First-principles data

crystal & method & remark & energy of the proposed path's top above the adsorbed reactant [eV] \\
\hline
the reaction cyclo[CH(SiH2)CHCHCHCH]* → (Cp)* + SiH2* on Si-terminated hexagonal MoSi2(10-11) & optB88-vdW//rev-vdW-DF2 & the same calculation in rev-vdW-DF2 missed its lab check; no saddle was found on the path & 0.70 \\